First-principles data

AuRu₂Sc₃ in P4/mmm, (1 0 1) surface, 12.3 Å thin film by LDA -> work function 3.65 eV
Au₃Ba₂PdZn₄ in P4̄m2, Va(Au)⁰ center (5-fold site), cell size N_atoms = 30 by r2SCAN -> mean radial displacement of the defect's first coordination shell (positive outward) -0.090 angstrom, largest atomic shift in the host crystal 0.308 angstrom
CaIn₅Zn in P4/mmm, Y(Ca) center, 1 in every 4 substituted by r²SCAN+SOC (remark: doubtful: it includes the strain energy of another functional's geometry) -> substitution energy -0.33 eV
HfN₄U₃ in Pm3̄m by LDA -> density of states within about 0.4 eV of the Fermi energy 1.402 states/eV per atom, degree of spin polarisation around EF 23.43 %, shear modulus (VRH average) 107.7 GPa, Young's modulus (Voigt–Reuss–Hill average) 284.5 GPa, highest zone-center phonon frequency of the computed cell 464.2 cm-1, largest single-site spin moment (m_max) 0.542 μ_B